Calculated properties

| Compound | System | Functional | Remark | Result |
|---|---|---|---|---|
| otherwise H-covered Si(110) | band of the Ge-Si stretch of SiH2 bonded to Cl and Ge (mixed with the motion of the slab's own bonds; one mode per cell) at the reacting site before the step SiH2Cl* → SiH* + HCl(g) (at two bonded surface atoms (Ge-SiH2Cl and Ge-H)), 1.3 nm² cell | r2SCAN+rVV10 | less sure, as it couples to atoms that were held | band position (harmonic approximation) 338 1/cm; harmonic vibrational frequency upon H-to-D isotopic substitution 326 1/cm |
| bare TiN(100) | reaction [CHO2]* + Ru(tmm)(CO)3 → [CHO2]Ru(tmm)(CO)2* + CO (Ru(tmm)(CO)3 = tricarbonyl(trimethylenemethane)ruthenium) at a full inhibitor layer of HCOOH (bound by HCOOH → CHO2* + ½ H2; 5.6 per nm²), 1.78 nm² cell, gas at 10 Pa | transition-state theory on rev-vdW-DF2//r2SCAN+rVV10 | not checked against measurements; from a constrained structure, not a true saddle; with estimated vibrations | log10 of the net rate per site in s⁻¹ at 150 °C, for this reaction in the absence of competing ones -24.4; log10 of the net rate per site in s⁻¹ at 250 °C, for this reaction in the absence of competing ones -19.9; log10 of the net rate per site in s⁻¹ at 350 °C, for this reaction in the absence of competing ones -16.7 |
| amorphous In-Zn oxide (In:Zn = 1:3) | O atom (bonded to 1 In and 3 Zn; 2.74 Å from the defect) at an O vacancy (charge 0; the missing O was bonded to 1 In and 3 Zn; nearest metals Zn at 1.6 Å, Zn at 1.8 Å, In at 1.9 Å, Zn at 3.1 Å and Zn at 3.2 Å) | r²SCAN | not checked against measurements; a learned potential made the glass; it may ionize in a larger cell; with the core hole its sign may differ | O 1s binding energy shift in the initial-state approximation, relative to the O mean in the pristine film 0.21 eV; initial-state chemical shift of the O 1s XPS binding energy from the same atom's defect-free value 0.01 eV |
| CH3NH2 adsorbed on the Al/Co-terminated CoAl(110) surface | - | optB88-vdW//rev-vdW-DF2 | the same calculation in rev-vdW-DF2 missed its lab check on binding energies | adsorption free energy in the harmonic approximation at 200 °C and 10 Pa 0.18 eV; adsorption free energy in the harmonic approximation at 300 °C and 10 Pa 0.43 eV; adsorption free energy in the harmonic approximation at 400 °C and 10 Pa 0.68 eV |